| crystal | space group | system | functional | remark | result |
|---|---|---|---|---|---|
| aqueous conversion of [Zn(NH3)5]²⁺ (trigonal bipyramidal, singlet) to [Zn(NH3)5(H2O)]²⁺ (octahedral, singlet) | - | balanced with H2O(l) | ωB97M-V/SMD//B3LYP-D4 with no outer waters | not checked against measurements | standard Gibbs free energy change at 25 °C 8.4 kJ mol⁻¹ |
| zinc-blende GeSi | - | N replacing Ge, ordered host, q = 0, spin moment 1 μ_B, N relaxes away from the lattice site | r2SCAN | - | off-centre shift of nitrogen relative to the lattice site 0.63 Å |
| carbon-depositing step CCCCC* → CCCC* + C* on mixed aluminum/scandium-terminated Al3Sc(111) | - | - | harmonic transition-state theory on RPBE//rev-vdW-DF2 | an adsorbed atom has sunk below the surface | 300 °C reverse rate constant per site at unit coverages, log10(k/s⁻¹) 0.5 |
| amorphous InGaZnO4 surface bearing 6.9 OH groups per nm² | - | reaction O-H* + HfCl4 → O-HfCl3* + HCl, cell footprint 1.16 nm² | r2SCAN+rVV10 | this method missed its lab check on barriers; includes a rearrangement of the surface; one patch of a glass that a learned potential made; the adsorbed molecule has a nearly broken bond; the slab has a lower form | surface reaction barrier starting from the adsorbed state 1.51 eV |
| Si(100)-(2×1) with H-Si-Si-H surface dimers (one H per dimer atom) | - | reaction Si-H* + HfCp(OMe)3 → Si-OMe* + HfH(C5H5)(OMe)2 (HfCp(OMe)3 = (cyclopentadienyl)trimethoxohafnium), supercell area 1.18 nm², p_gas = 10 Pa | transition-state theory on r2SCAN+rVV10 | this method missed its lab check on sticking probabilities; the saddle covers only part of the step | Arrhenius activation energy at 250 °C, relative to the adsorbed state 0.68 eV; log10 A (s⁻¹), reaction from the adsorbed state, 250 °C 11.4; decadic logarithm of the rate coefficient in s⁻¹ for reaction out of the adsorbed state at 250 °C 4.8; lg(k_rev/s⁻¹), T = 250 °C 9.9; log10 of the reaction probability at 250 °C -10.2 |
| amorphous SiO2 surface bearing 4.1 OH groups per nm² | - | reaction O-H* + SiH4 → O-SiH3* + H2, supercell area 1.45 nm², p_gas = 10 Pa | transition-state theory on optB88-vdW//r2SCAN+rVV10 | not checked against measurements; one patch of a glass that a learned potential made; the slab has a lower form | log10 k in s⁻¹ for the product desorption step at 250 °C 12.3 |
| Mo(110), with half a layer of O in threefold hollows (2×1) | - | N atom (in C8H24N4Ta; bonded to 2 C and Ta; one of 3 alike) of reacted Ta(NMe2)5 (split into C8H24N4Ta (on Mo and O) and C2H6N (on Mo)), coverage 0.89 per nm² | RPBE ΔSCF on r2SCAN+rVV10 geometries | its lab check passed, but had no case like this; other products may be lower; the hole is probably overscreened in this small cell | N 1s core-level binding energy relative to E_F (calibrated against one experimental peak) 398.45 eV |
| amorphous CaMgSi2O6 network | - | reaction Si-O + H2O → Si-OH + H-O of one molecule with one Si-O bond, breaking one 1.7 Å bond, chosen for its low saddle-point energy, between an attacked Si with 5 O ligands and a leaving O linking 2 Si at an angle of 126° | transition-state theory on r2SCAN+rVV10 | not checked against measurements; a learned potential made the glass; other bonds change too; includes the molecule's move from another atom, where it may react more easily; no tunnelling or back reaction | log₁₀(k_0/s⁻¹) at 25 °C, with the zero-point term absorbed into the prefactor k_0 14.1; log₁₀(k_0/s⁻¹) at 400 °C, with the zero-point term absorbed into the prefactor k_0 13.5; log₁₀(k_0/s⁻¹) at 900 °C, with the zero-point term absorbed into the prefactor k_0 13.4 |
| amorphous In-Zn mixed oxide with a molar In-to-Zn ratio of 1:2 | - | random atom, no defects | LAK ΔSCF on r2SCAN geometries | not checked against measurements; a learned potential made the glass | O 1s chemical shift with respect to the average O 1s binding energy in the defect-free film, highest of 16 sites 0.48 eV; 1σ of the O 1s CLS (N = 16 sites) 0.28 eV; mean O 1s binding-energy shift of the 3 sites coordinated by 2 In and 2 Zn, referenced to the mean for O in the defect-free film -0.01 eV; mean O 1s binding-energy shift of the 3 sites coordinated by 3 In and 1 Zn, referenced to the mean for O in the defect-free film 0.09 eV; mean O 1s binding-energy shift of the 4 sites coordinated by 1 In and 3 Zn, referenced to the mean for O in the defect-free film 0.05 eV; ΔE_B(Zn 2p) relative to the Zn average in the defect-free film (mean of 4 sites) 0.24 eV |
| SiF2(CH3)2 on the (0001) surface of ruthenium | - | - | rev-vdW-DF2 | this method missed its lab check on binding energies | adsorption Gibbs free energy ΔG_ads(T, p) at T = 200 °C and p = 10 Pa, harmonic approximation 0.76 eV; adsorption Gibbs free energy ΔG_ads(T, p) at T = 300 °C and p = 10 Pa, harmonic approximation 0.99 eV; adsorption Gibbs free energy ΔG_ads(T, p) at T = 400 °C and p = 10 Pa, harmonic approximation 1.22 eV |
| otherwise H-covered 4H-SiC(11-20) | - | band of the bend of SiH bonded to three C (mixed with the motion of the slab's own bonds; skeletal bend at C bonded to four Si; the 2nd highest in wavenumber of 3 such; 8 modes per cell) at the reacting site after the step SiH4(g) → SiH3* + H* (at two bonded surface atoms (bare Si and bare C)), 1.1 nm² cell | r2SCAN+rVV10 | the product may have lower forms; less sure, as it couples to atoms that were held | ω_harm (intensity-weighted mean) 814 1/cm; harmonic vibrational frequency upon H-to-D isotopic substitution 664 1/cm |
| SiH3N(CH3)2 adsorbed on Ni/Si-terminated NiSi(111) | - | - | rev-vdW-DF2 | this method missed its lab check; some starts fell apart, so it may be short-lived | surface binding energy of the adsorbate, E_b (negative if bound) -1.21 eV; formation energy referenced to gas-phase CH4, NH3, SiH4 and H2 0.41 eV |
| additional Al atom in BPSG containing three B and two P atoms for every 14 Si atoms | - | defect charge +2, E_F at mid-gap, mean over cells (lowest-energy site in each) | DD-PBE0 on r2SCAN geometries | not checked against measurements; the glass is a bond-switching model; charge or spin leaves the guest in some cells | dissolution energy with respect to a free Al atom -3.77 eV |
| bare cubic TaN(100), distorted | - | C atom (bonded to 3 H and C; one of 2 alike) of intact adsorbed acetylacetone (enol), coverage 0.65 per nm² | r2SCAN+rVV10 | the thin slab distorts; the surface is metastable, as it has a lower form; at best metastable, as a reacted form is lower | d_min(C–H) 1.09 Å; longest C–H bond length 1.10 Å; interatomic distance between bonded C atoms 1.52 Å; Δz above the uppermost heavy atom of the adsorbate-free surface 2.6 Å |
| amorphous In-Ga mixed oxide with a molar In-to-Ga ratio of 1:1 | - | In atom (neighbours O at 2.12, 2.14, 2.22, 2.26, 2.29 and 2.40 Å; nearest metal In at 3.08 Å; 4.91 Å from the defect) at an O vacancy (charge +1; the missing O was bonded to 1 In and 2 Ga; nearest metals Ga at 1.7 Å, Ga at 1.8 Å, In at 2.5 Å, In at 3.5 Å and In at 3.8 Å) | r2SCAN | not checked against measurements; a learned potential made the glass; this method's Ga and In couplings were 30 to 70% too small in two measured radicals; the isotropic part lacks core polarization; this form is never the stable one in HSE06 | isotropic part of the ¹¹⁵In hyperfine tensor 153 MHz; A_min(¹¹⁵In) (hyperfine principal value of smallest magnitude) 151 MHz; second-strongest principal hyperfine coupling to the indium-115 nucleus 151 MHz; largest-magnitude eigenvalue of the In-115 hyperfine matrix 158 MHz |
| cleavage of hydrogen from surface-bound C2H4, with CH2CH and H both staying adsorbed, on tetragonal WSi2(112) terminated by silicon | - | - | rev-vdW-DF2 | not checked against measurements | reaction energy E_rxn, non-interacting separate adsorbates 0.11 eV |
| SiBrN(CH3)2(ads) → N(CH3)2(ads) + SiBr(ads) on C54-phase TiSi2(111) with Si termination | - | - | RPBE//rev-vdW-DF2 | - | E_TS − E_IS, with the adsorbed reactant as initial state 0.57 eV |
| freestanding (101)-oriented tetragonal Hf0.5Zr0.5O2 (P42/nmc) thin film with a thickness of 6 cation layers | - | indexed on a 3.6 × 3.6 × 5.2 Å cell, Hf and Zr in alternate planes, bare, doped with 1 La for Hf and 1 interstitial H per 45 Å² cell, dopants in the middle layers | r2SCAN on r2SCAN+rVV10 geometries | not checked against measurements; the doped film is only metastable | solution energy with chemical potentials set by H2O, hexagonal La2O3 and monoclinic HfO2 0.160 eV per La; absolute change on doping in the vacuum-level difference between the two faces 0.35 eV |
| amorphous HfO2 surface bearing 6.7 OH groups per nm² | - | reaction O-[C5H13O2Si]* + HfCp2Me2 → O-Hf(C5H5)2Me* + [C5H13O2Si]Me* (HfCp2Me2 = bis(cyclopentadienyl)dimethylhafnium) at a full inhibitor layer of trimethoxy(propyl)silane (bound by Si(nPr)(OMe)3 + H* → SiC5H13O2* + CH4O; 2.5 per nm²), less one molecule per cell,, supercell area 1.19 nm², p_gas = 10 Pa | transition-state theory on ωB97M-V//r2SCAN+rVV10 | not checked against measurements; an unconfirmed saddle; one patch of a glass that a learned potential made; the product can fall back, so it assumes a further step that takes 1 s; with estimated vibrations | log10(net TOF / s⁻¹) at 150 °C, without competing reactions -14.7; log10(net TOF / s⁻¹) at 250 °C, without competing reactions -12.3; log10(net TOF / s⁻¹) at 350 °C, without competing reactions -12.0 |
| metal-to-metal interface of fcc Rh(111) with an interfacial Cl dose of 7.1 × 10¹⁴ at/cm² | - | sequence given from the bottom, parallel close-packed rows, twinned leads | PBEsol | the same calculation in r2SCAN missed its lab check; an idealized interface | smallest work of separation among the possible fracture planes 1.85 J/m2 |
| gas-phase reaction InH3⁻ → InH2⁻ + H | - | - | ωB97M-V//ωB97X-D3(BJ) | not checked against measurements | D(0 K) 2.21 eV |
| diamond (C) | - | substitutional Cu dopant, charge -1, spin 1, about C2v symmetry, nucleus: Cu with 8 C at 1.76 to 2.49 Å, part of the defect and with the most spin | HSE06 | transition-metal guests' couplings missed their lab check; the orbital term is left out, and may be large | ⁶³Cu anisotropic hyperfine constant b (A∥ = a + 2b) -54.0 MHz |
| cubic NiSi2 | Fm-3m | isolated [100] nanowire with a diameter of 0.61 nm, made, 12 atoms per unit cell, composition Ni4Si8 | RPBE on rescaled r2SCAN geometries | this method missed its lab check on elements' work functions; partly reconstructed from the ideal cut; run without spin, though it may be magnetic | WF 4.67 eV |
| (0001)-oriented β-Si3N4 with surface concentrations of 6.0 × 10¹⁴ NH2/cm² and 6.0 × 10¹⁴ NH/cm² | - | surface N atom (bonded to 2 H and Si, and to Al of the adsorbate; donating an H bond to N; 0.1 Å above the adsorbate-free surface's top heavy atom) beside intact adsorbed Al(NMe2)3, at a coverage of 0.67/nm² | r2SCAN+rVV10 | - | d_min(N–H) 1.02 Å; longest N–H bond length 1.03 Å; N-Si bond distance 1.80 Å; nitrogen–aluminum bond distance to the adsorbate 2.00 Å; H···N hydrogen-bond length (as donor) 2.04 Å |